First-principles data

compound; space group; system; experimental value; theory; remark; result
vanadium(V) oxide (V2O5); C2/m, monoclinic; (0 0 1) slab, O termination above V, from the bulk band edges; V2O5 (Pmmn): electron affinity = 6.46 eV; HSE06 hybrid DFT; -; EA 6.35 eV
Mg2CdZnS4; I-42m; (102) surface, ending in Mg2CdZnS4 over Mg2CdZnS4, from the bulk band edges; -; r2SCAN meta-GGA; -; EA 3.67 eV
GeSi2As3; C2/m, monoclinic; missing germanium atom (v_Ge); -; r2SCAN+rVV10 with HSE06 band edges; further charges may be stable; "zero-phonon line for hole capture in charge state -1 0.81 eV; Franck–Condon shift for hole capture at charge -1 0.23 eV; ⟨ħω⟩ (h⁺ capture, initial q = -1) 22 meV; lower bound on the Huang–Rhys factor S for hole capture in charge state -1 10.5; classical barrier for nonradiative hole capture in charge state -1 0.36 eV; luminescence peak if a centre of charge -1 captures a hole radiatively 0.58 eV"
Sc2Se2S; C2/m, monoclinic; (0 1 0) slab, ScSe2 termination above Sc2S2, from the bulk band edges; -; r2SCAN meta-GGA; -; EA 4.49 eV
LaBiOSe2; P4/nmm, tetragonal; missing oxygen atom (v_O); -; DD-RSH-CAM; "further charges may be stable; By its imaginary polar vibration the perfect crystal would distort at 0 K, and these numbers are for the undistorted form"; "trap level Et − Ev (2+/+) 0.92 eV; trap depth Ec − Et (2+/+) 0.00 eV; trap level Et − Ev (+/0) 0.92 eV; donor ionization energy (+/0) 0.00 eV"
Sr2NiWO6; I4/m; (101) surface, ending in half a plane of Ni over O; -; r2SCAN+U; -; E_surf 1.22 J/m2
trinickel tetrasulfide (Ni3S4); Fd-3m, cubic; -; formation enthalpy = -301.2 kJ/mol, or -0.446 eV/atom (298 K); r2SCAN meta-GGA; -; enthalpy of formation -0.48 eV/atom
GaAlO3; R32, rhombohedral; magnesium on the aluminum site (Mg_Al); -; r2SCAN with HSE06 band edges; -; "0–0 transition energy for electron capture starting from charge state 0 4.84 eV; structural relaxation energy after a defect of charge 0 captures an electron 1.18 eV; avg. phonon energy (e⁻ capture at q = 0) 64 meV; Huang–Rhys factor S (lower bound, electron capture, q = 0) 18.5; classical CC-diagram barrier to nonradiative electron trapping by a defect of charge 0 2.84 eV; peak photon energy emitted if electron capture by the 0 charge state is radiative 3.66 eV"
Bi4GeS7; Cm, monoclinic; (0 1 0) slab, Bi4GeS7 termination above Bi4GeS7, from the bulk band edges; -; r2SCAN+rVV10; -; ionization energy 5.07 eV
zircon-type scandium arsenate; I4_1/amd, tetragonal; (1 0 0) slab, O termination above ScAsO2; -; r2SCAN meta-GGA; -; "E − E_VBM of occupied surface states 0.36 eV; half the trace of the surface stress tensor (tensile positive) 2.1 N/m"
gallium iodate (Ga(IO3)3); P6_3, hexagonal; fluorine on the oxygen site (F_O), 6c site (0.05, 0.22, 0.89); -; r2SCAN with HSE06 band edges; -; "zero-phonon line for hole capture in charge state -1 2.54 eV; Franck–Condon shift for hole capture at charge -1 0.83 eV; ⟨ħω⟩ (h⁺ capture, initial q = -1) 57 meV; classical barrier for nonradiative hole capture in charge state -1 0.89 eV; luminescence peak if a centre of charge -1 captures a hole radiatively 1.71 eV; spectral width of the emission at room temperature (h⁺ capture, initial q = -1) 0.57 eV"
LaMg3; Fm-3m, cubic; neutral missing magnesium atom (v_Mg), Wyckoff 8c, x = 0.25, y = 0.25, z = 0.25, magnesium-rich; -; r2SCAN meta-GGA; -; unrelaxed defect formation energy 1.12 eV
YNi6Si6; P-4b2, tetragonal; (1 0 0) slab, 2 Y termination above Ni and, on the other side, Ni termination above Si, Si, Ni and NiSi; -; r2SCAN meta-GGA; -; "surface energy averaged over both terminations 1.80 J/m2; mean surface stress (fxx + fyy)/2 (tension positive) 2.1 N/m"
Sm3Ru; Pnma, orthorhombic; (0 0 1) slab, Ru termination above Sm; -; r2SCAN meta-GGA; -; half the trace of the surface stress tensor (tensile positive) -0.2 N/m
scandium sesquisulfide (Sc2S3); C2/m, monoclinic; missing scandium atom (v_Sc), Wyckoff position 2d (0, 0.5, 0.5), growth conditions most favorable for the defect; -; r2SCAN with HSE06 band edges; -; energy of defect formation with the Fermi level at the gap centre 1.92 eV
MgCuSn; F-43m; (100) surface, ending in MgSn over Cu; -; r2SCAN meta-GGA; -; electron work function 4.01 eV
HZO (HfZrO4); Pc, monoclinic; scandium on the hafnium site next to aluminum on the hafnium site (Sc_Hf–Al_Hf), modeled as an ordered alloy; -; r2SCAN meta-GGA; the host may rearrange around Al_Hf–Sc_Hf(0); trap level Et − Ev (0/2-) 0.73 eV
3R-copper scandium oxide; -; fluorine on the oxygen site (F_O); -; r2SCAN with HSE06 band edges; -; "zero-phonon line for hole capture in charge state 0 2.64 eV; Franck–Condon shift for hole capture at charge 0 0.85 eV; ⟨ħω⟩ (h⁺ capture, initial q = 0) 41 meV; classical barrier for nonradiative hole capture in charge state 0 0.95 eV; luminescence peak if a centre of charge 0 captures a hole radiatively 1.79 eV; spectral width of the emission at room temperature (h⁺ capture, initial q = 0) 0.54 eV"
CaNbO4; P-1, triclinic; (0 0 1) slab, 2 O termination above Ca, from the bulk band edges; -; r2SCAN meta-GGA; -; ionization energy 7.88 eV
half-Heusler TbNiSb; F-43m, cubic; (1 1 1) slab, Tb termination above Ni, from the bulk band edges; -; r2SCAN meta-GGA; 4f levels left out; ionization energy 3.04 eV
barium manganese arsenide (BaMn2As2); I4/mmm, tetragonal; (1 0 3) slab, Mn termination above As; -; r2SCAN meta-GGA; -; shift of the outer Mn atoms toward the vacuum, relative to the slab midplane -0.19 Å
wurtzite zinc(II) oxide; P6_3mc, hexagonal; interstitial hydrogen atom next to silicon on the zinc site (H_i–Si_Zn); -; HSE06 hybrid DFT; -; "trap level Et − Ev (3+/+) 2.28 eV; trap depth Ec − Et (3+/+) 0.25 eV"
NbCoAs; Pnma, orthorhombic; copper dissolved at low concentration; -; r2SCAN meta-GGA; "it replaces As; with a chemical potential of -1.25 eV for the replaced atom"; heat of solution with respect to the pure elemental solute 0.51 eV
Pb2O3; R-3; Cl on O's site; -; r2SCAN+rVV10 with HSE06 band edges; further charges may be stable; "trap level Et − Ev (+/-) 1.55 eV; trap depth Ec − Et (+/-) 0.73 eV"